Formula  Space group  Case  Theory  Result
Pb3 S3 Se1 Sn1  Cm  -  DFT-r2SCAN  volumetric mass density 7.044 g/cm3; ⟨d_NN⟩ 2.890 angstrom; a-axis length 14.07 angstrom; unit-cell edge length b 4.227 angstrom; cell length c 7.377 angstrom; lattice parameter β (conventional cell) 100.4 degrees
ordered Zr0.5Ti0.5Se2  P2/m  -  rVV10  volumetric mass density 5.200 g/cm3; ⟨d_NN⟩ 2.627 angstrom; a-axis length 6.102 angstrom; unit-cell edge length b 3.708 angstrom; cell length c 6.422 angstrom; lattice parameter β (conventional cell) 90.07 degrees
S3 Se2 Sn3 Te1  Cm  -  r²SCAN+D3(BJ)  volumetric mass density 5.281 g/cm3; ⟨d_NN⟩ 2.654 angstrom; a-axis length 14.02 angstrom; unit-cell edge length b 3.800 angstrom; cell length c 9.042 angstrom; lattice parameter β (conventional cell) 105.6 degrees
Hf3TaO (hafnium tantalum oxide)  Pm-3m  +4.5% axial strain in the [110] direction  DFT-r2SCAN  volumetric mass density 13.66 g/cm3; ⟨d_NN⟩ 2.401 angstrom; shortest bond length from Hf to its first coordination sphere 2.167 angstrom; maximum first-shell bond length around hafnium 2.268 angstrom; average lateral strain -1.172 %
intermetallic La6Al3ZnCd2  Cmmm  -  DFT-r2SCAN  volumetric mass density 5.864 g/cm3; ⟨d_NN⟩ 3.290 angstrom; a-axis length 5.358 angstrom; unit-cell edge length b 16.08 angstrom; cell length c 7.919 angstrom; average nearest-neighbor distance around Cd (CN = 14) 3.578 angstrom
Ga3 In1 P3 Sb1  R3m  -  DFT-r2SCAN  volumetric mass density 4.720 g/cm3; ⟨d_NN⟩ 2.424 angstrom; a-axis length 4.056 angstrom; cell length c 39.91 angstrom; mean distance d_avg of the 4 nearest atoms from the Ga site 2.477 angstrom
FrAgO2 (francium silver oxide)  Cmcm  -  DFT-r2SCAN  volumetric mass density 5.923 g/cm3; ⟨d_NN⟩ 2.255 angstrom; a-axis length 5.331 angstrom; unit-cell edge length b 12.78 angstrom; cell length c 5.973 angstrom; average nearest-neighbor distance around Ag (CN = 4) 2.003 angstrom
RbTlBa2Cl6 (rubidium thallium barium chloride)  R3  -  DFT-PBEsol  volumetric mass density 3.496 g/cm3; ⟨d_NN⟩ 3.050 angstrom; a-axis length 7.954 angstrom; cell length c 20.21 angstrom; mean distance d_avg of the 6 nearest atoms from the Ba site 3.031 angstrom